DFT results

With SCAN, we obtain for 1T-VSeS a density of states within about 0.2 eV of the Fermi level of 0.806 states/eV per atom and a mean Fermi velocity of 2.792 10⁵ m/s.